6H-SiC [P63mc] (started as P63mc) was studied in PET-OMAD-S (machine-learned potential), where its shear modulus (Hill average) equals 175.8 GPa, its Young's modulus (Hill average) equals 413.6 GPa, its elastic constant C11 equals 468.9 GPa, its elastic constant C12 equals 113.5 GPa, its elastic constant C13 equals 56.69 GPa and its elastic constant C33 equals 524.1 GPa. Experiment gives it a shear modulus of 195 GPa (α (mainly 6H), ceramic, hot-pressed, Al-based sintering aid, ultrasonic wave speeds), a Young's modulus of 410 GPa (α (mainly 6H), ceramic, 99.3% dense, sintered with 3700 ppm B, minor graphite), a C11 of 502 GPa (6H, single crystal), a C12 of 92 GPa (6H, 300 K, ultrasonic resonance), a C13 of 52 GPa (6H) and a C33 of 564 GPa (6H, single crystal, 298 K, mixed polytype specimen, predominantly 6H).